{"formula": "a-Si3N4 with an areal density of 4.3 per nm² for NH2 and 4.3 per nm² for NH", "case": "reaction [C6H4S]H* + RuO4 → [C6H4S]ORuO2(OH)* at a full inhibitor layer of benzenethiol (bound by PhSH + NH2* → C6H5S* + NH3; 3.4 per nm²), less one molecule per cell,, lateral cell area: 1.16 nm²", "xc": "r²SCAN+rVV10", "remark": "not checked against measurements; from a constrained structure, not a true saddle; its edge-sharing tetrahedra may be unusually reactive; one patch of a glass that a learned potential made; the slab has a lower form; the true top may be higher", "TS energy relative to separated reactants [eV]": 0.24, "reaction barrier from the adsorbed state [eV]": 0.82}
{"formula": "the aqueous equilibrium [Pt(OH)3(H2O)3]⁺ ⇌ [Pt(OH)4(H2O)2] + H⁺", "xc": "r²SCAN-D4/SMD//B3LYP-D4 with no outer waters and a literature proton hydration energy", "remark": "the same calculation in ωB97M-V/SMD missed its lab check; the method's mean absolute error on like measurements is 4.0 log units", "−log₁₀ Ka (T = 25 °C)": 1.5}
{"formula": "(0001)-oriented α-Al2O3 with a hydroxylated surface, 15.3 bridge-bonded OH per nm²", "case": "reaction O-SiMe3* + NH3 → O-H* + SiMe3(NH2) (inhibitor's displacement; following O-H* + SiMe3(NMe2) → O-SiMe3* + HNMe2; the grafted Si is bonded to one O of the surface), 1.37 nm² slab cell", "xc": "transition-state theory on r²SCAN+rVV10", "remark": "not checked against measurements", "decadic logarithm of the rate per available site in 1/s, from the gas phase over the barrier, at 1 Torr and 100 °C": -22.9, "decadic logarithm of the rate per available site in 1/s, from the gas phase over the barrier, at 1 Torr and 200 °C": -17.7, "decadic logarithm of the rate per available site in 1/s, from the gas phase over the barrier, at 1 Torr and 300 °C": -14.3, "decadic logarithm of the rate per available site in 1/s, from the gas phase over the barrier, at 1 Torr and 400 °C": -11.9, "log10[k(100 °C)/s⁻¹], starting from the adsorbed state": -18.8, "log10[k(200 °C)/s⁻¹], starting from the adsorbed state": -12.3}
{"formula": "HfZrO4", "sg": "P-1", "case": "Pb on Zr's site, an ordered alloy", "xc": "r2SCAN", "shortest Pb–O bond length, q = 0 [Å]": 2.11, "Pb dopant offset from the lattice site at q = 0 [Å]": 0.05, "shortest Pb–O bond length, q = -2 [Å]": 2.25, "Pb dopant offset from the lattice site at q = -2 [Å]": 0.12}
{"formula": "OSG network (SiCOH) of composition Si30C10O55H30 with a third as many CH3 groups as silicon atoms", "case": "reaction Si-CH3 + NH3 → Si-NH2 + CH4 of one molecule with one Si-CH3 bond, for one representative 1.83 Å Si–C bond, attacked Si coordinated by 3 O and 1 C, leaving C by 3 H and 1 Si, at 108°, 112° and 113° to the breaking bond", "xc": "r²SCAN on r²SCAN+rVV10 geometries", "remark": "the same calculation in r2SCAN+rVV10 missed its lab check on reaction energies; the glass is a bond-switching model", "energy change on reaction (starting from the free gas and the empty glass, by-product lost to the gas phase, negative if energetically favoured) [eV]": -0.69}
{"formula": "2H-MoS2", "sg": "P63/mmc", "case": "C on S's site, 2H polytype, at the measured lattice, charge 0, C3v symmetry", "xc": "RPBE", "mean separation of the defect's carbon atom from 3 neighbouring molybdenum atoms [Å]": 2.023}
{"formula": "4H-SiC", "sg": "P63mc, no. 186", "case": "complex of a H interstitial and a H interstitial, charge-state-specific ground-state geometry", "xc": "DD-r²SCAN", "remark": "not checked against measurements", "relaxation volume of the defect with charge 0 [Å^3]": 4.5, "formation energy sensitivity to equibiaxial tensile strain in the (001) plane for the defect with charge 0, ∂E_form/∂ε [meV/%]": -133, "formation energy change per unit tensile strain under [100] uniaxial stress, defect charge 0 [meV/%]": -53}
{"formula": "NiSi2", "sg": "Fm-3m, no. 225", "case": "decohesion between adjacent (110) planes, fluorite structure, cleaved between atomic layers 1.90 Å apart, both surfaces terminated by Ni and Si", "xc": "r2SCAN", "remark": "not checked against measurements", "Griffith work of fracture after relaxation in a 1×1 in-plane cell (both fracture surfaces together) [J/m2]": 2.48, "unrelaxed work of separation (both surfaces combined) [J/m2]": 2.76, "maximum traction under rigid separation [GPa]": 23.9, "displacement jump at peak traction [Å]": 0.45, "rigid separation energy per cut bond [eV]": 0.44}